{"compound": "orthorhombic CsFe2S3", "space_group": "#63", "method": "r²SCAN+rVV10", "distance to the next valence band of its spin [eV]": 0.00}
{"compound": "Ca3AgAl3", "space_group": "C2/m", "method": "DFT-r2SCAN", "permittivity at 633 nm (ε1)": -7.7, "permittivity at 633 nm (ε2)": 14}
{"compound": "tetragonal LiBrF4", "space_group": "#82", "method": "DFT-r2SCAN", "mean electron mass [electron masses]": 2.70}
{"compound": "orthorhombic Na2DyWO4(PO4)", "space_group": "#73", "method": "DFT-r2SCAN", "volume [Å³ per atom]": 14.4}
{"compound": "TlSe-type InGaSe2", "method": "r²SCAN+rVV10", "states at the Fermi level per eV per atom of its element (In 5s)": 0.070, "states at the Fermi level per eV per atom of its element (In 5p)": 0.066, "states at the Fermi level per eV per atom of its element (Ga 4s)": 0.004, "states at the Fermi level per eV per atom of its element (Ga 4p)": 0.007, "states at the Fermi level per eV per atom of its element (Se 4p)": 0.060}
{"compound": "tetragonal CaGa8", "space_group": "#139", "method": "DFT-r2SCAN", "absorption of a small sphere in water (400 to 700 nm) [μm²/μm³]": 4.3, "absorption of a small sphere in water (700 to 1350 nm) [μm²/μm³]": 1.5}
{"compound": "orthorhombic Mg14NiAlO16", "space_group": "#47", "method": "r²SCAN+U", "electron mass (along a) [m_e]": 0.37, "electron mass (along b) [m_e]": 0.38, "electron mass (along c) [m_e]": 0.41}
{"compound": "cubic BaTaO3", "space_group": "#221", "method": "DFT-r2SCAN", "field gradient Vzz (Ba) [×10²¹ V/m²]": 0.00, "field gradient Vzz (Ta) [×10²¹ V/m²]": 0.00, "field gradient Vzz (O) [×10²¹ V/m²]": 1.49, "field gradient's asymmetry (O)": 0.00, "quadrupole coupling size (O) [MHz]": 0.923, "highest NQR line (O) [MHz]": 0.277}